First-principles data

Calculations on BiSbO4 (P21/c, #14) (-4.5% biaxial strain in the (001) plane, other dimensions held) with HSE06@PBE yield a calculated band gap Eg of 2.77 eV.

Calculations on Y2O3 (R-3c, #167) with GGA-PBEsol yield a calculated band gap Eg of 4.40 eV. In the lab, Y2O3 (Ia-3) shows a band gap of 5.6 eV (approximate).

Calculations on an isolated sheet of GaS with HSE06@PBE yield a calculated band gap Eg of 3.07 eV.

Calculations on Ba2CaOsO6 (Fm-3m, #225) (-0.5% biaxial strain in the (111) plane) with GGA-PBEsol (remark: not the ground state) yield a calculated band gap Eg of 0.00 eV.

Calculations on YAlO3 (R-3c) with PBE0@PBE yield a calculated band gap Eg of 7.77 eV.

With HSE06@PBE, we obtain for an isolated sheet of ZrSSe a calculated band gap Eg of 1.51 eV.

Calculations on Mo2Pt2Cu (I4mm, #107) with RPBE yield a calculated band gap Eg of 0.00 eV.

Calculations on low cristobalite (SiO2) (+2% uniaxial strain along [110], other dimensions held) with PBE+D4 yield a calculated band gap Eg of 5.38 eV. When unstrained SiO2 (amorphous) is measured, the band gap is 8.9 eV (approximate).

Calculations on HfSnO4 (P4/mmm, #123) (at 4 GPa) with GGA-PBEsol yield a calculated band gap Eg of 0.90 eV.

With HSE06@PBE, we obtain for Al2GeSiO7 (Cm, #8) (-2.25% biaxial strain in the (001) plane) a calculated band gap Eg of 5.62 eV.

With LDA, we obtain for LuGaAlN3 (Imm2, #44) a calculated band gap Eg of 1.47 eV.

Calculations on AlF3 (Pm-3m) (+3% uniaxial strain along [001]) with GGA-PBEsol yield a calculated band gap Eg of 7.30 eV. As measured, unstrained AlF3 (R-3c) has a band gap of 11.0 eV (approximate value).

With PBE+D3, we obtain for rutile MgF2 (P42/mnm) (-3.6% biaxial strain in the (001) plane, other dimensions held) a calculated band gap Eg of 7.12 eV. Experimentally, unstrained MgF2 (P42/mnm) has an optical gap of 11.8 eV (single crystal, approximate one-photon absorption edge).

Calculations on Ni2P2S3Se3 (R3, #146) with rev-vdW-DF2 yield a calculated band gap Eg of 0.31 eV.

With GW (G₀W₀@PBE), we obtain for NaBiTi2O6 (P4mm, #99) a calculated band gap Eg of 4.16 eV. Experimentally, Na0.5Bi0.5TiO3 (alloy, R3c) has an optical gap of 3.03 eV (ceramic, direct-gap Tauc plot, UV-visible Tauc plot).

Calculations on GaBNAs (P-6m2) (at 1 GPa) with r²SCAN+D3(BJ) yield a calculated band gap Eg of 0.87 eV.

Calculations on Cd3SeTe2 (P3m1) with RPBE yield a calculated band gap Eg of 0.49 eV.

With r²SCAN+SOC, we obtain for CdTe a calculated band gap Eg of 0.90 eV. Experimentally, CdTe (F-43m) has a band gap of 1.45 eV (298 K).

With HSE, we obtain for SnGeSSe3 (P3m1, #156) (-1% uniaxial strain along [1-100]) a calculated band gap Eg of 0.55 eV.

With GGA-PBEsol, we obtain for Pb2STe (C2/m, #12) (+1.5% uniaxial strain along [001]) a calculated band gap Eg of 0.36 eV.

Calculations on CrPtO2 (C2/m, #12) (-2% biaxial strain in the (010) plane) with GGA-PBEsol yield a calculated band gap Eg of 0.00 eV.

With PBEsol0, we obtain for Ge3Si5 (Amm2, #38) (+1.5% biaxial strain in the (001) plane) a calculated band gap Eg of 1.43 eV.

With LAK, we obtain for zircon GdVO4 (-1% biaxial strain in the (110) plane) a calculated band gap Eg of 3.33 eV.

Calculations on SnSiO4 (P21, #4) (at 7.5 GPa) with HSE06@PBE yield a calculated band gap Eg of 4.21 eV.